Calculated properties

- beta′-TiNi2Al, (001) biaxial strain, ε = +0.8%: r2SCAN density 6.346 g/cc, average distance from each atom to its closest neighbor 2.538 Å, shortest Al–neighbor distance in the first coordination shell 2.538 Å, maximum first-shell Al–neighbour separation r_max 2.538 Å, ε⊥ (normal to the (001) plane) -0.933 % [experimental value: unstrained TiNi2Al (DO3, Fm-3m): density = 6.38 g/cm³]